Computed values

## 3C-SiC, substitutional Sr impurity at the C site (Sr_{C}), N_defect = 1e20 cm^-3, charge state +4, free-carrier scattering omitted
HSE06 (partly with r²SCAN force constants) + T-matrix and Boltzmann transport results
remark: the same calculation in r2SCAN missed its lab check on dopants that give free carriers; the defect's scattering is probably a little low; from a small supercell, whose images affect the defect strongly; rough, as an atom is too loosely held to be harmonic
mean phonon relaxation rate due to defect scattering at 2 THz: 3.0 ns⁻¹
mean phonon relaxation rate due to defect scattering at 3 THz: 4.9 ns⁻¹
mean phonon relaxation rate due to defect scattering at 4 THz: 12 ns⁻¹
mean phonon relaxation rate due to defect scattering at 6 THz: 53 ns⁻¹
mean phonon relaxation rate due to defect scattering at 8 THz: 200 ns⁻¹
mean phonon relaxation rate due to defect scattering at 12 THz: 210 ns⁻¹